We ran r²SCAN ΔSCF on r²SCAN+rVV10 geometries on a Cl atom (bonded to W) of intact adsorbed WCl5 on clean Al(111) (coverage 0.91 per nm²) (remark: not checked against measurements; may be in another magnetic state) and found that its Cl 2p3/2 BE shift, initial-state part (adsorbate-free surface WF added, reference: Cl bonded to H in gas-phase HCl) is -2.14 eV.